Calculated properties

crystal	symmetry	system	theory	remark	result
first transition state in the aqueous cleavage of the Ge-O bond of Ge(OH)2F-OSiH3 (a cluster model of SiGe's oxide) by F⁻	-	3 further explicit waters, etchant at 1 mol/L, associative path; at this point: Ge-F forms	ωB97M-V/SMD//B3LYP-D4	-	Wiberg bond index of the Ge–O bond to the leaving group 0.75; IAO charge on the central Ge atom 1.82 e; IAO charge q(O) of the leaving atom -0.97 e; bond order (Wiberg) of the nascent Ge–F bond 0.07
wurtzite GaN	-	V_Ga–B_Ga center, total spin moment of 1 μB in the -2 charge state and 0 μB in the -3 charge state	HSE06	the carrier changes its orbital on the way; such barriers missed their lab check, and real ones can be far lower	classical barrier for electron capture at charge state -2 (configuration-coordinate diagram) 0.01 eV; Marcus barrier for conduction-band electron capture by the -2 charge state 0.02 eV; activation barrier for capture of a hole at charge -3, Marcus model 0.96 eV
RhH(CO)2⁺ + CO + 2e⁻ channel in electron ionization of gas-phase RhH(CO)3	-	-	B2GP-PLYP-D3(BJ)//ωB97X-D3(BJ)	not checked against measurements	thermochemical threshold at 0 K 9.83 eV
SiOCH model surface of methylated a-SiO2 (2.8 Si-CH3/nm², 1.4 OH/nm²)	-	MoO2Cl2 adsorbed on a full inhibitor layer of acetylacetone (enol) (bound by Hacac + OH* → C5H7O2* + H2O; 0.7 per nm²), slab cell with a surface area of 1.45 nm²	ωB97M-V//r2SCAN+rVV10	not checked against measurements; one patch of a glass that a learned potential made; the slab may have a lower form	adsorption energy for molecular (undissociated) adsorption, negative if favorable -0.51 eV
3C-SiC	F-43m, No. 216	B_C–B_C center, most favourable atomic arrangement for each defect charge	HSE06	not checked against measurements	ε(-1/0) − Ev 1.19 eV; linear pressure coefficient of ε(0/-1) − E_VBM 9 meV/GPa; linear pressure coefficient of E_CBM − ε(0/-1) -11 meV/GPa
YAl3N4	Cm	Ni on Y's site, an ordered alloy	r²SCAN	-	Bader charge of the Ni atom in charge state +4 0.81 e; Bader charge of the Ni atom in charge state +3 0.79 e; Bader charge of the Ni atom in charge state +2 1.13 e; Bader charge of the Ni atom in charge state +1 1.12 e; Bader charge of the Ni atom in charge state 0 1.13 e; Bader charge of the Ni atom in charge state -1 0.97 e
[Ta(C2H4O2)(OH)3(H2O)](aq)	-	octahedral, singlet, ligand bound by 2 alcohol O; ligand, in any protonation state: ethylene glycol	ωB97M-V/SMD//B3LYP-D4 with 12 explicit outer waters	-	total IAO charge of the explicit outer hydration shell 0.05 e
an adlayer of CH2CHCH2 on Ni-terminated δ-Ni2Si(100) (axes b < a < c)	-	1.05 nm² cell	rev-vdW-DF2	the surface itself rearranges; a forced packing, past saturation	work function Φ at 8.6 nm⁻² 4.37 eV; layer-averaged Bader charge of the adsorbates at a surface density of 8.6 nm⁻² -0.43 e
Σ29 (730)[001] symmetric tilt grain boundary in bcc Nb	-	-	r2SCAN + Landauer transport	this method missed its lab check; may depend on the cell's size	area-normalized resistance 0.630 fΩ m²; mean electron reflection probability 54.7 %; areal Landauer conductance 0.8679 ×10¹⁵ S/m²
diamond cubic Si	-	Pt_Si–Ga_Si center, total spin moment of 0 μB in the +1 charge state and 1 μB in the 0 charge state	HSE06	-	configuration-coordinate difference ΔQ between the q = +1 and q = 0 equilibrium geometries 2.69 amu^½ Å; max. atomic displacement, +1/0 0.14 Å
fluorinated beta-Ga2O3(010), 11.6 F/nm²	-	reaction GaCl2* + F* + HCl(g) → GaCl3* + HF(g) at a top Ga atom (originally bonded to 3 F and 2 O), A = 1.37 nm² per surface cell	HSE06-D3(BJ)//r2SCAN+rVV10	not checked against measurements; a state may be metastable; the surface is metastable, as it has a lower form	reaction energy ΔE for taking up the ligand 0.26 eV
amorphous InGaZnO4 of low density (5.24 g/cm³)	-	O atom (neighbours Ga at 1.83 Å (which has 4 O), Zn at 2.03 Å (4 O), Zn at 2.03 Å (4 O), Zn at 2.22 Å (3 O); 2.85 Å from the defect) at interstitial H (charge -1; as H on metal; nearest metals Zn at 1.6 Å, Zn at 2.6 Å, Ga at 2.7 Å, Zn at 3.1 Å and In at 3.1 Å)	HSE06 on r2SCAN geometries	such values missed their lab check; a learned potential made the glass; usually not the lowest form at this charge	nuclear quadrupole coupling constant C_Q of ¹⁷O 3.45 MHz; electric-field-gradient (EFG) asymmetry η 0.69